Simulation summary

Formula & Functional & Remark & Result \\
\hline
cubic ZnS(110)/orthorhombic Bi$_{2}$Al$_{4}$O$_{9}$(001) interface & r2SCAN+rVV10 & - & interfacial work of separation 0.269 J/m2; closest atomic contact across the interface 2.00 Å; interface dipole 1.82 eV \\
trigonal MgCl$_{2}$(0001)/hexagonal LaBr$_{3}$(10$\bar{1}$1) interface & r2SCAN+rVV10 & - & interfacial work of separation 0.123 J/m2; closest atomic contact across the interface 3.47 Å; interface dipole -0.0101 eV \\
Fm-3m Ir(110) on Pmmn Ag3Sn(100) & r2SCAN+rVV10 & - & interfacial work of separation 3.37 J/m2; closest atomic contact across the interface 2.63 Å; ΔΦ (Ir relative to Ag$_{3}$Sn) 0.629 eV \\
Ce(001) on ThO2(111) (fluorite structure) & r2SCAN+rVV10 & this method failed a lab check: a work of adhesion's change between two substrates & interfacial work of separation 1.27 J/m2; work of adhesion (limited to the metal's work of cohesion) 1.27 J/m2; Young contact angle θ$_{Y}$ 97.6 degrees \\
F-43m InP(110) on P21/c Ba3As14(010), fit 2 & r2SCAN+rVV10 & - & interfacial work of separation 0.619 J/m2; closest atomic contact across the interface 2.72 Å; interface dipole 0.466 eV \\
rhombohedral Cr$_{2}$O$_{3}$(01$\bar{1}$2)/rhombohedral CdCN$_{2}$(01$\bar{1}$2) interface & r2SCAN+rVV10 & - & interfacial work of separation 1.02 J/m2; closest atomic contact across the interface 2.09 Å; interface dipole 0.816 eV \\
R-3m PdCoO2(0001) on Fd-3m LaRu2(111) & r2SCAN+rVV10 & - & interfacial work of separation 4.46 J/m2; closest atomic contact across the interface 2.05 Å; ΔΦ (PdCoO$_{2}$ relative to LaRu$_{2}$) 5.13 eV \\
Fm-3m Li3Sb(110) on F-43m BeSe(110) & r2SCAN+rVV10 & - & interfacial work of separation 0.421 J/m2; closest atomic contact across the interface 2.51 Å; interface dipole -0.258 eV \\
tetragonal GeO$_{2}$(100)/tetragonal CuBS$_{2}$(101) interface & r2SCAN+rVV10 & - & interfacial work of separation 0.672 J/m2; closest atomic contact across the interface 1.97 Å; interface dipole 0.591 eV \\
cubic Pt(111)/tetragonal Pd$_{4}$S(110) interface & r2SCAN+rVV10 & - & interfacial work of separation 3.52 J/m2; closest atomic contact across the interface 2.64 Å; ΔΦ (Pt relative to Pd$_{4}$S) 1.05 eV \\
cubic Li$_{2}$S(110)/tetragonal CuInS$_{2}$(101) interface, coincidence cell 2 & r2SCAN+rVV10 & - & interfacial work of separation 0.552 J/m2; closest atomic contact across the interface 2.32 Å; interface dipole -1.06 eV \\
cubic SrS(100)/tetragonal CuInTe$_{2}$(110) interface & r2SCAN+rVV10 & - & interfacial work of separation 0.452 J/m2; closest atomic contact across the interface 2.27 Å; interface dipole -1.34 eV \\
hexagonal Nb$_{2}$AlC(0001)/cubic ZnS(110) interface & r2SCAN+rVV10 & this method failed a lab check: work of separation & interfacial work of separation 2.83 J/m2 \\
Fm-3m Pt(111) on P-3m1 Sc2C(0001) & r2SCAN+rVV10 & - & interfacial work of separation 5.03 J/m2; closest atomic contact across the interface 2.54 Å; ΔΦ (Pt relative to Sc$_{2}$C) 1.50 eV \\
trigonal MgBr$_{2}$(0001)/cubic BaS(100) interface & r2SCAN+rVV10 & - & interfacial work of separation 0.234 J/m2; closest atomic contact across the interface 3.75 Å; interface dipole -0.178 eV \\
cubic YP(100)/cubic PbS(100) interface & r2SCAN+rVV10 & this method failed a lab check: work of separation & interfacial work of separation 1.42 J/m2 \\
Rh(001) on top of ZrSiO$_{4}$(101) & r2SCAN+rVV10 & this method failed a lab check: a work of adhesion's change between two substrates & interfacial work of separation 1.83 J/m2; work of adhesion (limited to the metal's work of cohesion) 1.83 J/m2; Young contact angle θ$_{Y}$ 114 degrees \\
P63/mmc WSe2(0001) on R-3m Bi2GeTe4(0001) & r2SCAN+rVV10 & - & interfacial work of separation 0.270 J/m2; closest atomic contact across the interface 3.59 Å; interface dipole -0.0204 eV \\
Fm-3m SrF2(110) on I41/a BaWO4(001) & r2SCAN+rVV10 & - & interfacial work of separation 0.682 J/m2; closest atomic contact across the interface 2.49 Å; interface dipole -0.895 eV \\
cubic Gd$_{2}$O$_{3}$(110)/cubic Cu$_{3}$TaS$_{4}$(110) interface & r2SCAN+rVV10 & - & interfacial work of separation 1.07 J/m2; closest atomic contact across the interface 1.85 Å; interface dipole -1.11 eV \\
cubic BaMoO$_{3}$(110)/rhombohedral Bi(0001) interface & r2SCAN+rVV10 & - & interfacial work of separation 0.448 J/m2; closest atomic contact across the interface 3.06 Å; ΔΦ (BaMoO$_{3}$ relative to Bi) -0.554 eV \\
orthorhombic SrSnO$_{3}$(010)/cubic Ba$_{2}$MgWO$_{6}$(100) interface & r2SCAN+rVV10 & - & interfacial work of separation 2.84 J/m2; closest atomic contact across the interface 2.03 Å; interface dipole 2.26 eV \\
cubic CdO(100)/tetragonal SnO$_{2}$(100) interface, coincidence cell 2 & r2SCAN+rVV10 & - & interfacial work of separation 0.705 J/m2; closest atomic contact across the interface 2.05 Å; interface dipole -2.21 eV \\
P63mc CdBr2(0001) [4H polytype] on P63/mmc TlInS2(0001) & r2SCAN+rVV10 & - & interfacial work of separation 0.173 J/m2; closest atomic contact across the interface 3.79 Å; interface dipole -0.176 eV \\